Calculated properties

crystal, space group, method, computed band gap [eV]
Ag2Al2Se3Te, C2, HSE06 hybrid DFT, 2.03